We ran hybrid DFT (HSE06) on an O vacancy near the interface of amorphous HfO2 on amorphous Al2O3 (5.5 Å into the amorphous HfO2 from interface 1, at a site bonded to 3 Hf) (remark: one site in one model; a metastable level; the glass itself may hold the carrier; not converged with the cell's size; a lower structure may be missing; this method missed its lab check) and found that its (+2/+1) charge transition level above the a-HfO$_{2}$ VBM is 4.65 eV, its trap depth below the conduction band of amorphous HfO$_{2}$, +2/+1 transition is 0.90 eV, its (+2/+1) charge transition level above the a-Al$_{2}$O$_{3}$ VBM is 4.83 eV and its trap depth below the conduction band of amorphous Al$_{2}$O$_{3}$, +2/+1 transition is 0.61 eV.